Computed values

LDA gives B1 barium monotelluride (+2% (110) biaxial strain) (remark: doubtful) a conduction-band effective mass of 0.34 m0.
PBE+D3(BJ) predicts that indium monophosphide (InP) has a conduction-band effective mass of 0.05 m0. Experiment gives InP (F-43m) an electron mass of 0.077 m_e (at Γ).
PBEsol gives tetragonal In₂AlPAs₂ [I4̄m2] (lattice parameters set to In₂GaPAs₂ values) a conduction-band effective mass of 0.05 m0.
LDA gives rhombohedral ordered Mg₀.₅Zn₀.₅O [R3̄m] a conduction-band effective mass of 0.29 m0.
LDA gives rhombohedral ordered Sc₀.₅In₀.₅N [R3m] (under an applied pressure of 5 GPa) a conduction-band effective mass of 0.21 m0.
LDA gives Sc2InN3 [I4/mmm] (+1.5% biaxial strain in the (001) plane) (remark: doubtful) a conduction-band effective mass of 0.31 m0.
PBEsol predicts that zinc-blende ZnS has a conduction-band effective mass of 0.17 m0. Experiment gives ZnS (F-43m) an electron mass of 0.34 m_e (cubic).
PBEsol+D3 predicts that cubic trilithium antimonide (Li₃Sb) [Fm3̄m] (uniaxially strained by -1.6% along [110]) (remark: doubtful: the result may have an error that comes from the set-up or the analysis) has a conduction-band effective mass of 0.36 m0.
r2SCAN predicts that trigonal CsAu₃Se₂ [P3̄m1] has a conduction-band effective mass of 0.36 m0.
LDA predicts that cubic ordered Cs₀.₂₅Rb₀.₇₅F [Pm3̄m] has a conduction-band effective mass of 0.43 m0.
revPBE predicts that gallium monophosphide (GaP) (-1.2% (001) biaxial strain) has a conduction-band effective mass of 0.32 m0. Experimentally, GaP (F-43m) has an electron mass of 0.25 m_e (n-type, cyclotron mass, B along [100], pulsed-field cyclotron resonance).
LDA predicts that common salt (NaCl) has a conduction-band effective mass of 0.38 m0.
r2SCAN+D3(BJ) predicts that Ga3BP4 [P-43m] has a conduction-band effective mass of 0.27 m0.
PBEsol gives rhombohedral ordered In₀.₅Ga₀.₅As [R3m] (lattice parameters set to InGaP₂ values) (remark: doubtful: the gap is so narrow that the bands may be inverted) a conduction-band effective mass of 0.03 m0.
r2SCAN predicts that tetragonal In₃P₂As [I4̄m2] has a conduction-band effective mass of 0.05 m0.
PBEsol gives hexagonal Na3Sb [P63/mmc] a conduction-band effective mass of 0.06 m0.